Computed values

r²SCAN+U+rVV10 shifted to the HSE06 gap gives LaAg$_2$MnCl$_8$ in P$\bar{1}$, No. 2 a refractive index for 589 nm light polarised at an angle of 46° to the b-axis of 1.38, a principal refractive index at 589 nm (45° from a) of 1.90 and a n(589 nm) at 32° from c of 2.04.
r²SCAN+rVV10 shifted to the HSE06 gap gives K$_2$Mg$_2$SbAs in P4mm, No. 99 an ordinary refractive index at 589 nm of 3.03 and a refractive index for 589 nm light polarised parallel to the c-axis of 2.98.
r²SCAN shifted to the HSE06 gap predicts that monoclinic LuP5O14 in C2/c has a refractive index at 589 nm normal to the bc plane of 1.60, an index of refraction along b at a wavelength of 589 nm of 1.62 and a refractive index for 589 nm light polarised parallel to the c-axis of 1.63.
r²SCAN shifted to the HSE06 gap predicts that NaLiPbO3 in C2/m has a refractive index at 589 nm approximately along c* of 2.04, a principal refractive index at 589 nm (6° from a) of 2.10 and an index of refraction along b at a wavelength of 589 nm of 2.12.
r²SCAN+rVV10 shifted to the HSE06 gap predicts that MgTe in R$\bar{3}$m, No. 166 has an ordinary refractive index at 589 nm of 2.46 and a refractive index for 589 nm light polarised parallel to the c-axis of 2.45.
r²SCAN+rVV10 shifted to the HSE06 gap gives Cs$_3$PrTm$_2$Se$_6$ in C2/m, No. 12 a refractive index along c* at a wavelength of 589 nm of 2.36, an index of refraction along b at a wavelength of 589 nm of 2.46 and a n$_a$(589 nm) of 2.46.
r²SCAN+rVV10 shifted to the HSE06 gap gives Ca3ZnP in Pnma a n$_a$(589 nm) of 1.21, an index of refraction along b at a wavelength of 589 nm of 1.67 and a refractive index for 589 nm light polarised parallel to the c-axis of 2.43.
r²SCAN+rVV10 shifted to the HSE06 gap gives SrPtH$_2$Cl$_8$ in P$\bar{1}$, No. 2 a principal refractive index at 589 nm (33° from a) of 1.92, a refractive index for 589 nm light polarised at an angle of 33° to the b-axis of 1.94 and a n(589 nm) at 22° from c of 2.01.
r²SCAN shifted to the HSE06 gap predicts that ZnZr$_2$F$_{11}$ in C2/c, No. 15 has a refractive index at 589 nm approximately along c* of 1.57, an index of refraction along b at a wavelength of 589 nm of 2.03 and a principal refractive index at 589 nm (8° from a) of 2.25.
r²SCAN shifted to the HSE06 gap predicts that Rb2TcF6 in P-3m1 has an ordinary refractive index at 589 nm of 1.56 and a refractive index for 589 nm light polarised parallel to the c-axis of 1.54.
r²SCAN+rVV10 shifted to the HSE06 gap gives Sr4AsPBr2 in P2/m a refractive index along c* at a wavelength of 589 nm of 2.50, a n$_a$(589 nm) of 2.63 and an index of refraction along b at a wavelength of 589 nm of 2.66.
In experiments on UO2(NO3)2·6H2O (Cmc21), the refractive index is 1.4967 (orthorhombic, at 589 nm, 298 K). r²SCAN+rVV10 shifted to the HSE06 gap predicts that UO$_2$(NO$_3$)$_2$·6H$_2$O in Cmc2$_1$, No. 36 has a n$_a$(589 nm) of 1.62, an index of refraction along b at a wavelength of 589 nm of 1.68 and a refractive index for 589 nm light polarised parallel to the c-axis of 1.59.